Simulation summary

When the reaction O-H* + HfCl4 → O-HfCl3* + HCl at a full inhibitor layer of FC6H4NH2 (bound by FC6H4NH2 + OH* → C6H5NF* + H2O; 3.3 per nm²) on a-HfO₂ slab with 6.7 surface OH per nm² (in-plane cell area 1.19 nm²) is calculated with rev-vdW-DF2//r2SCAN+rVV10 (remark: not checked against measurements; one patch of a glass that a learned potential made), the reaction energy from the separated reactants to the separated products is -0.17 eV.